Crystal & System & Method & Remark & Electronic energy change of the reaction, ΔE [eV] & ΔrG at 200 °C, pi = 1 bar for every gas [eV] & ΔrG at 300 °C, pi = 1 bar for every gas [eV] & ΔrG at 400 °C, pi = 1 bar for every gas [eV] \\
\hline
overall ALD reaction RuO4(g) + 8 N2H4(g) → Ru(s) + 12 H2(g) + 8 N2(g) + 4 H2O(g) & - & RPBE//rev-vdW-DF2 & this method missed its lab check, putting depositions too far uphill & -9.21 & -21.59 & -23.52 & -25.49 \\
the reaction Mo((CH3)3CN)2(N(CH3)2)2(g) + 7/2 CH3OH(g) → Mo(s) + 4 HN(CH3)2(g) + 7/2 CO(g) + 4 CH4(g) & - & optB88-vdW//rev-vdW-DF2 & this method missed its lab check, putting depositions too far uphill & 2.58 & -2.77 & -3.78 & -4.76 \\
reaction Rh(C2H4)2(acac)(g) → Rh(s) + 7/2 C2H4(g) + 2 CO(g) + 1/2 H2(g) & acac: acetylacetonate & r2SCAN+rVV10//rev-vdW-DF2 & this method missed its lab check, putting depositions too far uphill & 4.15 & 0.00 & -0.77 & -1.53 \\